Computed values

Within PBEsol against the same mixture relaxed again, YIn(AsO4)2 (I-4m2) (compare: mixture) is found to have a ΔE vs. competing-phase mixture (PBEsol) of 42 meV atom⁻¹.
ScNi2Al (Fm-3m) (compare: mixture) was studied in PBEsol against the same mixture relaxed again, where its ΔE vs. competing-phase mixture (PBEsol) equals -6 meV atom⁻¹.
Ti$_{2}$NbO$_{6}$ (P$\bar{3}$1m, no. 162) (compare: mixture) was studied in PBEsol against the same mixture relaxed again, where its ΔE vs. competing-phase mixture (PBEsol) equals 49 meV atom⁻¹.
Ti$_{5}$NbC$_{4}$ (C2/m, no. 12) (compare: mixture) was studied in PBEsol against the same mixture relaxed again, where its ΔE vs. competing-phase mixture (PBEsol) equals 58 meV atom⁻¹.